First-principles data

Calculations on Hg5Zr11N7 (R3m) with r2SCAN yield a modulus of elasticity in shear of 69 GPa and a modulus of elasticity in tension of 180 GPa. Calculations on ScGeTe3 (R-3) with r2SCAN+D4 yield a cell volume per atom of 31.4 Å³ per atom. Calculations on cubic Mg₂SiO₄ (No. 227) with a fit to the RPA's screening (on r2SCAN's bands) yield an inverse screening radius of 1.50 Å⁻¹. With r2SCAN, we obtain for CoPt3Cu2 (P4/mmm) a formation enthalpy of -0.16 eV per atom. Calculations on triclinic Ta₂Hf₆BaSb₄S₂₄ (No. 2) with r2SCAN yield a net magnetization of 0.00 μB/atom. With r2SCANh, we obtain for orthorhombic Zn₂O₂H₂ (No. 31) a net magnetization of 0.00 μB/atom. With r2SCAN+rVV10, we obtain for orthorhombic W₃SeS₅ (No. 36) a cell volume per atom of 18.6 Å³ per atom. With r2SCAN, we obtain for the (001) surface of SrCaPd (Pnma) a work function of 2.54 eV. Calculations on Ti2InBi (P4/nmm) with r2SCAN yield a largest local moment of 1.10 Bohr magnetons, a saturation magnetization of 0.00 T, a magnitude of the spin polarization at the Fermi level of 0.00 % and a ferromagnetic stabilization energy relative to the lowest competing magnetic order of -9 meV per magnetic atom. With r2SCAN+rVV10, we obtain for monoclinic Ac₂C₂N (No. 12) a theoretical electronic band gap of 0.00 eV. With r2SCAN, we obtain for triclinic lanthanum scandium tungsten oxide LaScW₃O₁₂ (No. 2) (no spin) a cell volume per atom of 13.8 Å³ per atom. With r2SCAN, we obtain for otavite (CdCO3) (R-3c) a volumetric mass density of 4.98 g/cc, an E_compound − E_competing phases of -186 meV per atom and a cohesive energy E_c of 4.95 eV per atom. Experiment gives CdCO3 (R-3c) a density of 5.03 g/cm³ (otavite).